First-principles data

compound	space group	functional	θ_D from the mean sound velocity [K]
CsScTe₂	No. 15	PET-OMAD-S (machine-learned potential)	104.3
Al₂SiTe	No. 122	GGA-PBEsol	330.5